First-principles data

At the PET-MAD-S 1.6 (machine-learned potential) level, Al4N3P (P3m1, trigonal) shows a bulk modulus of 153 GPa.
According to DFT (PBEsol), HfSnS4 (Imma, orthorhombic) has a volume of 22.9 Å³/atom.
At the DFT (PBE) level, the (11-20) surface of ZrTaNb2N4 (P3m1, trigonal) (7.5 Å film) shows a work function of 3.84 eV.
According to PET-OMat-S (machine-learned potential), HfTiC (Cmmm) has a shear modulus (Hill average) of 113.6 GPa, a Young's modulus (Hill average) of 279.2 GPa, a Poisson's ratio (Hill average) of 0.229, a longitudinal speed of sound in a polycrystal of 6.025 km/s, a transverse speed of sound in a polycrystal of 3.573 km/s and an elastic Debye temperature of 479.6 K.